First-principles data

[PBEsol] niobium molybdenum vanadium oxide (Nb2MoVO8) (Pm), uniaxial ε_[100] = +2%, ε⊥ = 0: mean distance to the closest neighbouring atom = 1.981 angstrom, distance from niobium to the closest atom in its first coordination shell = 1.955 angstrom, longest Nb bond length in the first coordination shell = 2.102 angstrom
[revPBE] HfPbTe2Se2, sheet, on the lattice of HfSnTe2Se2 (remark: doubtful): electronic DOS in a window of about ±0.2 eV centered on the Fermi energy = 0.427 states/eV per atom